Within rVV10, a (11-20) thin film of AuBaGe (with a thickness of about 9 Å, orientation given in the ordered crystal's own axes) is found to have a density of states within about 0.2 eV of the Fermi energy of 1.009 states/eV per atom.
Within AM05, Ba3La6Co2Cu in P-31m (remark: doubtful: it includes the strain energy of another functional's geometry) is found to have a formation energy referenced to the P-3m1 phases of BaLa2Co and BaLa2Cu of -26.07 meV/atom.
Sc_Hf in C6HfTa5 in P-3m1 (1 out of 4) was studied in PBEsol, where its density of states within about 0.4 eV of the Fermi energy equals 0.296 states/eV per atom.
Within N12, neutral Ba_Sr in Al5Ba3SnSr2 in P-6m2 (simulation box of 33 atoms) is found to have a density of states within about 0.4 eV of the Fermi energy of 0.527 states/eV per atom.
Neutral V_S in a sheet of Ga2STe (32-atom cell, μi = μi(pure element)) was studied in SevenNet-0 (machine-learned potential), where its formation energy E_f equals 1.98 eV.
Within r2SCAN, neutral V_Hg in CdHg2Ti in P4/mmm (simulation box of 32 atoms) is found to have a mean radial displacement of the defect's first coordination shell (positive outward) of -0.065 Å and a maximum change in position of a host atom of 0.153 Å.
Mg substituting for Tl in ScTlIn2Cl6 in R3 (1 in 4) was studied in DD-r2SCANH (remark: doubtful), where its calculated largest gap near EF equals 2.605 eV.
Within PBEsol, Cr_Ru in L12 NbRu3 (1 out of 24) (remark: doubtful) is found to have a net spin magnetic moment per cell of 1.514 Bohr magnetons.
Within r2SCAN, the Au4In3Sb3 (11-20) surface in P3m1 (d_slab = 4.6 Å) is found to have a density of states within about 0.2 eV of the Fermi energy of 0.463 states/eV per atom.
Hf4RhCu in P4/mmm was studied in HSE12, where its density of states within about 0.4 eV of the Fermi energy equals 0.431 states/eV per atom.
CrIr2Pd in R-3m was studied in r2SCAN, where its atomic volume equals 13.7 Å³/atom.
Within PET-MAD-S 1.6 (machine-learned potential), PdSnTe4 in P21/c is found to have an atomic volume of 30.1 Å³/atom.
A (10-10) slab of caesium calcium iodide (CsCaI3) in R-3c (d_slab = 10.0 Å) was studied in r2SCAN, where its electron affinity (EA) equals 1.89 eV.
Within DD-RSH-CAM, lutetium scandium oxide (LuScO3) in P63/mmc is found to have a calculated largest gap near EF of 6.341 eV and a calculated occupied-unoccupied gap of 6.341 eV.
Hg_In (site 2 of 2) in GaInSb2 in Pmn21 (1 out of 8) was studied in PBEsol (remark: doubtful), where its energy of substitution equals 0.54 eV.
Within HSE06, the Ni5PdPt4 (1 1 0) surface in P4/mmm (d_slab = 7.6 Å) (remark: doubtful: the run may have ended in a false, metastable or unconverged electronic or spin state) is found to have a density of states within about 0.2 eV of the Fermi energy of 0.298 states/eV per atom, a spin polarisation of the electronic states near the Fermi level of -42.51 % and a maximum local spin moment of 1.439 Bohr magnetons.
Within MS-B86bl, Zr_Ca in C6Ca in P63/mmc (1 out of 8) is found to have a density of states within about 0.4 eV of the Fermi energy of 0.178 states/eV per atom.
Within vdW-DF2, BaPRu in P4/nmm is found to have a density of states within about 0.2 eV of the Fermi energy of 0.628 states/eV per atom, a polycrystalline shear modulus in the Voigt-Reuss-Hill approximation of 19.12 GPa, a Young's modulus E in the Hill approximation of 48.64 GPa, a c11 of 101.3 GPa, a c12 of 31.28 GPa and a c13 of 14.60 GPa.
Within HSE06, the (11-20) surface of ScZr2Rh4Zn in R-3m (9.0 Å film) is found to have a density of states within about 0.2 eV of the Fermi energy of 0.412 states/eV per atom.
InGa3AsBi3 in Pmm2 was studied in r2SCAN, where its atomic volume equals 31.0 Å³/atom.
Ni13V2 in P-1 was studied in HSE06, where its density of states within about 0.4 eV of the Fermi energy equals 0.727 states/eV per atom.
Within rev-vdW-DF2, Te_P in As5P in Aem2 (1 out of 6) is found to have a calculated occupied-unoccupied gap of 0.000 eV.
As_Te (site 1 of 2) in Hf5S2Se6Te2 in P3m1 (1 out of 6) was studied in r2SCAN, where its density of states within about 0.4 eV of the Fermi energy equals 0.128 states/eV per atom.
Within HSE06, P substituting for Se in CdAl2S3Se in P1 (1 in 5) (remark: doubtful: it includes the strain energy of another functional's geometry) is found to have an energy of substitution of 2.15 eV.